Ca10CuAg (I4/mmm), +1.2% biaxial strain in the (110) plane by DFT-PBEsol -> volume 34.7 Å³/atom
Ni3InAl2 (P4/mmm, No. 123) by optB88-vdW -> energy of formation -0.47 eV/atom